{"formula": "Pb4Bi2Te7", "sg": "R-3m", "xc": "r2SCAN+rVV10", "volume [Å³ per atom]": 34.5}
{"formula": "Rh5MoMg4", "sg": "No. 123", "xc": "r2SCAN meta-GGA", "colour CIELAB (L*)": 81, "colour CIELAB (a*)": -1, "colour CIELAB (b*)": 4, "colour CIELAB (C*)": 4}
{"formula": "Li3NpS4", "sg": "P2/c", "xc": "r2SCAN shifted to the HSE06 gap", "calculated onset above band gap [eV]": 0.21, "onset of direct absorption at 10 per μm [eV]": 1.37, "direct absorption at 589 nm [per μm]": 17, "efficiency of an ideal solar cell 0.5 μm thick by direct absorption [%]": 25.3}
{"formula": "HfSrS3", "sg": "No. 148", "xc": "r2SCAN+rVV10", "volume [Å³ per atom]": 25.0}
{"formula": "Nb9O21(AsO4)", "sg": "C2", "xc": "r2SCAN shifted to the HSE06 gap", "onset of direct absorption at 1 per μm [eV]": 4.27, "calculated onset above band gap [eV]": 0.54, "onset of direct absorption at 10 per μm [eV]": 4.61, "direct absorption at 589 nm [per μm]": 0.00, "efficiency of an ideal solar cell 0.5 μm thick by direct absorption [%]": 0.0}
{"formula": "SnAlPd2La", "sg": "No. 129", "xc": "r2SCAN meta-GGA", "electrons per atom (filled shells, La 5d)": 2.0, "band centre from the Fermi level (filled shells, La 5d) [eV]": -2.47, "electrons per atom (filled shells, La 4f)": 0.2, "band centre from the Fermi level (filled shells, La 4f) [eV]": -1.87, "electrons per atom (filled shells, Pd 4d)": 9.3, "band centre from the Fermi level (filled shells, Pd 4d) [eV]": -3.57}
{"formula": "Ca3BN3", "sg": "No. 123", "xc": "r2SCAN + SOC", "valence spin splitting [meV]": 0.00, "valence spin splitting coefficient α [eV Å]": 0.00, "conduction spin splitting [meV]": 0.00, "conduction spin splitting coefficient α [eV Å]": 0.00}
{"formula": "Rh2InBa3O9", "sg": "No. 194", "xc": "r2SCAN meta-GGA", "electron density of states mass [m_e]": 9.0, "effective density of conduction states at 300 K [per cm³]": 6.8e+20, "distance to the next conduction band of its spin [eV]": 0.00, "hole mass [m_e]": 4.4, "hole density of states mass [m_e]": 8.8, "effective density of valence states at 300 K [per cm³]": 6.5e+20}
{"formula": "Al2LaSr2O7", "sg": "No. 139", "xc": "r2SCAN meta-GGA", "electrons per atom (filled shells, O 2p)": 5.1, "band centre from the Fermi level (filled shells, O 2p) [eV]": -1.89}
{"formula": "Rh6MoV", "sg": "No. 123", "xc": "r2SCAN meta-GGA", "field gradient Vzz (V) [×10²¹ V/m²]": -0.12, "field gradient's asymmetry (V)": 0.00, "quadrupole coupling size (V) [MHz]": 0.149, "highest NQR line (V) [MHz]": 0.032, "field gradient Vzz (Mo) [×10²¹ V/m²]": -0.06, "field gradient's asymmetry (Mo)": 0.00}
{"formula": "AmNa3Cl6", "sg": "No. 146", "xc": "r2SCAN+rVV10", "magnetisation [T]": 0.27}
{"formula": "TaFe3Ra3Si2O14", "sg": "No. 150", "xc": "r2SCAN+U", "net moment [μB per atom]": 0.22}